Calculated properties

With PBEsol, we obtain for cadmium mercury telluride (CdHg2Te3) (Imm2) an a of 4.602 Å, a unit-cell parameter b of 13.79 Å, a unit-cell parameter c of 6.489 Å, a ρ_calc of 7.232 g/cm3, an average distance from each atom to its closest neighbor of 2.808 Å and a shortest interatomic contact of 2.804 Å.